Calculated properties

Cu2ZnSnS4 (I-4); an optimally tuned hybrid (PBE-based, with a spin-orbit correction); calculated Eg,dir − Eg,fund (OT hybrid functional) 0.00 eV